DFT results

rev-vdW-DF2 gives O_i in the subsurface of the TiN(100) face (O coverage 9.8 atoms/nm² (7 per cell), most weakly bound atom at its most stable site 2.15–4.3 Å below the surface, the rest staying adsorbed) (remark: metastable, as a structure with a displaced host atom lies over 1 eV lower) a signed vertical distance of O above the clean slab's top atoms of -3.61 Å, a r(O–nearest N) of 1.39 Å, a r(O–nearest Ti) of 1.98 Å, a distance from O to its nearest O neighbor in the adlayer of 6.06 Å and a Bader charge on O of -0.89 e.
rev-vdW-DF2 gives atomic O on the Si-terminated ZrSi2(021) surface (axes c < a < b, the most weakly bound atom of an adsorbed layer of 4.9 O atoms/nm² (3 per cell), with the others left on the surface, most stable site) a signed vertical distance of O above the clean slab's top atoms of 0.57 Å, a r(O–nearest Si) of 1.64 Å, a r(O–nearest Zr) of 2.06 Å, a distance from O to its nearest O neighbor in the adlayer of 2.80 Å and a Bader charge on O of -1.36 e.
rev-vdW-DF2 gives O at a subsurface interstitial site of Al-terminated RuAl(100) (O coverage 9.8 atoms/nm² (7 per cell), most weakly bound atom at its most stable site 2.15–4.3 Å below the surface, the rest staying adsorbed) (remark: the layer reconstructs the surface, and other reconstructions may be lower) a signed vertical distance of O above the clean slab's top atoms of -2.72 Å, a r(O–nearest Al) of 1.81 Å, a r(O–nearest Ru) of 2.12 Å, a distance from O to its nearest O neighbor in the adlayer of 4.16 Å and a Bader charge on O of -1.40 e.